Calculated properties

Task: estimate the DFT-HSE06 result for rhombohedral Ba2ThZr4N8 (R-3m).
Answer: computed band gap 0.82 eV

Task: estimate the DFT-HSE06 result for orthorhombic ordered RbSe0.25S0.75 (Cmmm).
Answer: computed band gap 2.39 eV

Task: estimate the r2SCAN+rVV10 result for orthorhombic ZnHfRuO6 (Pbcn).
Answer: computed band gap 0.00 eV

Task: estimate the DFT-r2SCAN result for orthorhombic MnScN2 (Pmmn).
Answer: computed band gap 0.44 eV